Calculated properties

| Formula | Space group | Case | Functional | Remark | Result |
|---|---|---|---|---|---|
| ordered WAsI0.25Br0.75 | Pm | - | LDA | - | density of states within about 0.4 eV of the Fermi energy 0.458 states/eV per atom |
| CSi5 | P3m1 | B_Si (site 2 of 5), 1/20 substitution | LDA | - | density of states within about 0.4 eV of the Fermi energy 0.118 states/eV per atom |
| SnGe | P3m1 | Bi substituting for Sn (site 3 of 4), 6.25% Bi | PBEsol | - | density of states within about 0.4 eV of the Fermi energy 0.193 states/eV per atom |
| TiSSe | - | neutral V_Se in a sheet, 36-atom supercell | r2SCAN | doubtful | density of states within about 0.4 eV of the Fermi energy 0.267 states/eV per atom; spin polarization near E_F 35.90 % |